At the r2SCAN meta-GGA level, PdHgRb2F6 in P21/c shows a calculated band gap of 0.97 eV.
At the r²SCANh level, CdAgBS3 in C2221 shows a calculated band gap of 2.54 eV.
According to HSE06 hybrid DFT, AlMn4LiAs4 in I-42m has a calculated band gap of 1.46 eV.
According to HSE06 hybrid DFT, LaBaTlI6 in P312 has a calculated band gap of 4.05 eV.
According to HSE06 hybrid DFT, KBO2 in R32 has a calculated band gap of 5.46 eV.
According to DD-r²SCANH with spin-orbit coupling, Rb3P7 in P41 has a calculated band gap of 3.94 eV.
According to r²SCAN+rVV10, TiCsBr3 in Cmcm has a calculated band gap of 0.81 eV.
According to HSE06 hybrid DFT, InTlO2Cl2 in P2/c has a calculated band gap of 2.68 eV.